Sr2Pd4Sn3Sb (P-4m2) by r2SCAN meta-GGA → DOS(E_F) (with SOC) 0.44 per eV per atom
SrCu2Sb2 (I4/mmm) by r2SCAN meta-GGA → DOS(E_F) (with SOC) 0.35 per eV per atom
InSb2Te (C2/m) by r²SCAN+rVV10 → DOS(E_F) (with SOC) 0.37 per eV per atom
Zr4NiSn (P4/mcc) by r2SCAN meta-GGA → DOS(E_F) (with SOC) 0.89 per eV per atom